Calculated properties

| crystal | space group | system | method | result |
|---|---|---|---|---|
| HfMnRhCo | F-43m | - | r2SCAN+SOC | density of states N(E) averaged over approximately E_F ± 0.2 eV 0.322 states/eV per atom; maximum site-projected spin moment 3.852 μB; maximum magnitude of the site-projected orbital moment 0.047 μB |
| CuTiF6 | Immm | on the lattice of CuZrF6 | optB88-vdW | density of states N(E) averaged over approximately E_F ± 0.2 eV 0.839 states/eV per atom; maximum site-projected spin moment 0.000 μB |